Benchmark for Sr3Y(BO3)3 (R-3)

### Lattice thermal conductivity at 300 K
| source | value | notes |
|---|---|---|
| r2SCAN | 1.1 W/(m K) | calculated |
| measured | 1.4 W/(m K) | thermal conductivity, undoped host |